Computed values

## a free-standing (110) film of 6 cation layers cut from tetragonal (P42/nmc) ZrO2, indexed on a 3.6 × 3.6 × 5.2 Å cell, with 2 × (O replaced by 2 F) on each face per 26 Å² cell
one-shot HSE06 on r2SCAN+rVV10 orbitals and geometries results
remark: not checked against measurements; it may have no barrier to the lower form; only metastable
surface energy γ (mean of both faces, relative to the crystal and free HF and H2O at 0 K): -1.35 J/m2
energy with respect to the bulk monoclinic (P21/c) phase and isolated HF and H2O molecules at 0 K: -276.4 meV per cation
formation energy of the F-substituted slab from the clean slab and HF with loss of H2O, per O replaced by 2 F (negative if favourable): -2.593 eV
IP − IP_bare (each from the bulk valence band edge and averaged over both faces): 0.15 eV

## a free-standing (111) film of 5 cation layers cut from monoclinic (P21/c) Hf0.5Zr0.5O2, Hf and Zr in alternate planes, with 3 H2O taken up on each face per 49 Å² cell
PBEsol on r2SCAN+rVV10 geometries results
remark: the same calculation in r2SCAN+rVV10 missed its lab check
surface energy γ (mean of both faces, relative to the crystal and free H2O at 0 K): -0.03 J/m2
average adsorption energy E_ads per H2O molecule, referenced to the clean slab (negative if favourable): -1.390 eV

## slab model of the orthorhombic Pbcn HfO2 (100) surface (free-standing, 6 cation layers), indexed on a 4.9 × 5.7 × 5.2 Å cell, with 1 × (O replaced by 2 F) on each face per 30 Å² cell
one-shot HSE06 on r2SCAN+rVV10 orbitals and geometries results
remark: not checked against measurements
surface energy γ (mean of both faces, relative to the crystal and free HF and H2O at 0 K): 0.47 J/m2
energy with respect to the bulk monoclinic (P21/c) phase and isolated HF and H2O molecules at 0 K: 210.9 meV per cation
total energy of the corresponding bulk phase relative to the bulk m-phase (P21/c): 65.4 meV per cation
formation energy of the F-substituted slab from the clean slab and HF with loss of H2O, per O replaced by 2 F (negative if favourable): -2.740 eV
IP − IP_bare (each from the bulk valence band edge and averaged over both faces): 0.72 eV

## free-standing (100) film of 8 cation layers cut from body-centred tetragonal (P42/mnm) GaN, indexed on a 5.5 × 5.5 × 3.2 Å cell, bare
LDA on r2SCAN+rVV10 geometries results
remark: not checked against measurements
surface energy γ (mean of both faces): 1.33 J/m2
total energy with respect to the bulk wurtzite structure (space group P63mc): 305.3 meV per cation
energy of the crystal that it was cut from relative to the bulk wurtzite (P63mc) phase: 124.9 meV per cation
magnitude of the vacuum-level offset between the two faces: 0.00 eV